First-principles data

| formula | case | functional | remark | O 1s BE shift (initial state only) vs. mean O BE of the defect-free film [eV] | initial-state oxygen 1s core-electron binding energy minus that of the same atom without the defect [eV] |
|---|---|---|---|---|---|
| amorphous In-Ga-Zn oxide (In:Ga:Zn = 2:1:3) | O atom (bonded to 2 In and 2 Zn; 3.17 Å from the defect) at an O vacancy holding two H (charge 0; as two H on metals; the missing O was bonded to 3 In and 1 Zn; nearest metals In at 2.0 Å, In at 2.1 Å, Zn at 2.5 Å, In at 2.6 Å and Zn at 3.2 Å) | r²SCAN | not checked against measurements; a learned potential made the glass; with the core hole its sign may differ | 0.04 | 0.04 |
| amorphous InZnO_x (In/Zn = 2/1) | O atom (bonded to 1 In and 2 Zn; 2.92 Å from the defect) at interstitial H (charge +1; as a hydroxyl; nearest metals Zn at 2.5 Å, In at 2.6 Å, In at 2.6 Å, Zn at 2.7 Å and In at 2.8 Å) | r²SCAN | not checked against measurements; a learned potential made the glass; without the cell's charged background, about 0.2 eV higher per unit of positive charge; with the core hole its sign may differ | -0.30 | 0.06 |
| amorphous InZnO_x (In/Zn = 1/1) | O atom (bonded to 2 In and 2 Zn; 3.47 Å from the defect) at interstitial H (charge -1; as a hydroxyl; nearest metals Zn at 2.5 Å, Zn at 2.6 Å, Zn at 2.7 Å, In at 2.9 Å and Zn at 3.2 Å) | r²SCAN | not checked against measurements; a learned potential made the glass; it may ionize in a larger cell; metals trap two of the electrons, and in HSE06 such forms are almost never as stable as charge +1; without the cell's charged background, about 0.2 eV higher per unit of positive charge; with the core hole its sign may differ | -0.18 | 0.02 |
| amorphous In-Ga oxide (In:Ga = 3:1) | O atom (bonded to 2 In and 1 Ga; 2.85 Å from the defect) at an O vacancy (charge 0; the missing O was bonded to 2 In and 1 Ga; nearest metals In at 1.9 Å, In at 2.1 Å, Ga at 2.1 Å, In at 3.4 Å and In at 3.5 Å) | r²SCAN | not checked against measurements; a learned potential made the glass; it may ionize in a larger cell; with the core hole its sign may differ | -0.10 | 0.09 |